Task: estimate the GGA-PBEsol result for PtNiAl₂ (110) [No. 47] (d_slab = 4.2 Å) (remark: doubtful: it includes the strain energy of another functional's geometry).
Answer: E_surf 1.76 J/m2

Q: What does r²SCAN give for neutral v_{N} in LiH₂N [No. 5] (32 atoms per supercell)?
A: The total spin magnetic moment of the cell is 1 Bohr magnetons and the maximum local spin moment is 0.073 Bohr magnetons.